Task: estimate the DFT-r2SCAN result for Ca$_2$LaO$_2$(AsO$_4$) (Cmc2$_1$).
Answer: net magnetic moment 0.00 μB/atom